DFT-LDA predicts that trigonal ReNbSe3Te (space group P3m1) has a density of states within about 0.2 eV of the Fermi energy of 0.865 states/eV per atom.